Calculated properties

CaPdAu [Imma]; vdW-DF3-opt1; near-Fermi-level density of states (DOS, window half-width ≈ 0.2 eV) 0.306 states/eV per atom